Computed values

HSE gives AgSnP (R3m) a heat of formation of 0.01 eV/atom.
HSE predicts that BeCdGeSO3 (P1) has a heat of formation of -1.62 eV/atom.
PET-OMat-S (machine-learned potential) predicts that ZnInAsSe (R3m) has a heat of formation of -0.43 eV/atom.
DFT-LDA gives Zr2Nb2CoIrSi4 (C222) (remark: doubtful: it includes the strain energy of another functional's geometry) a heat of formation of -0.53 eV/atom.